Calculated properties

Formula	Case	Method	Remark	Result
amorphous Ga-Zn-O with Ga:Zn = 1:1	O atom (of a hydroxyl; neighbours Ga at 1.87 Å (which has 4 O), Ga at 2.06 Å (5 O); H at 0.972 Å; 0.97 Å from the defect) at interstitial H (charge +1; as a hydroxyl; nearest metals Ga at 2.4 Å, Ga at 2.4 Å, Ga at 2.9 Å, Ga at 3.1 Å and Ga at 3.7 Å), 1 eV broadening applied, energy calibrant: measured ZnO peak	r²SCAN with a full core hole	such values missed their lab check; a learned potential made the glass	O K-edge absorption onset at a cross section of 0.25 Mb 533.93 eV; O K-edge XAS centroid (528–548 eV) 539.33 eV; position of the 1st of 2 absorption peaks at the O K edge 536.7 eV; photon energy of O K-edge absorption peak 2 of 2 542.3 eV
amorphous In-Zn-O with In:Zn = 1:2	O atom (neighbours Zn at 2.05 Å (which has 4 O), In at 2.19 Å (5 O), In at 2.22 Å (6 O), In at 2.30 Å (5 O), Zn at 2.33 Å (5 O)), quenched sample no. 1, free of defects, convolved with a 1 eV broadening function, energies calibrated on the observed peak of ZnO	LAK with a full core hole on r²SCAN geometries	such values missed their lab check; a learned potential made the glass	O K-edge absorption onset at a cross section of 0.25 Mb 531.56 eV; O K-edge XAS centroid (528–548 eV) 538.52 eV; position of the 1st of 3 absorption peaks at the O K edge 533.7 eV; photon energy of O K-edge absorption peak 2 of 3 539.1 eV; O K-edge absorption peak energy (3rd of 3 peaks) 541.0 eV
amorphous In-Zn-O with In:Zn = 1:3	O atom (of a hydroxyl; neighbours Zn at 1.94 Å (which has 4 O), In at 2.07 Å (6 O); H at 1.001 Å; 1.0 Å from the defect) at interstitial H (charge +1; as a hydroxyl; nearest metals Zn at 2.4 Å, Zn at 2.5 Å, In at 2.6 Å, In at 2.9 Å and Zn at 2.9 Å), 1 eV broadening applied, energy calibrant: measured ZnO peak	r²SCAN with half a core hole	such values missed their lab check; a learned potential made the glass; includes a lasting rearrangement of the glass	O K-edge absorption onset at a cross section of 0.25 Mb 533.19 eV; O K-edge XAS centroid (528–548 eV) 540.22 eV; energy position E_max of the only O K-edge XAS maximum 541.2 eV
amorphous In-Zn-O with In:Zn = 5:1	O atom (of a hydroxyl; neighbours Zn at 2.02 Å (which has 4 O), In at 2.18 Å (6 O), In at 2.37 Å (6 O); H at 0.992 Å; 0.99 Å from the defect) at interstitial H (charge +1; as a hydroxyl; nearest metals Zn at 2.4 Å, In at 2.6 Å, In at 2.7 Å, In at 3.0 Å and In at 3.1 Å), 1 eV broadening applied, energy calibrant: measured ZnO peak	r²SCAN with half a core hole	such values missed their lab check; a learned potential made the glass	O K-edge absorption onset at a cross section of 0.25 Mb 533.16 eV; O K-edge XAS centroid (528–548 eV) 539.93 eV; position of the 1st of 2 absorption peaks at the O K edge 535.9 eV; photon energy of O K-edge absorption peak 2 of 2 540.1 eV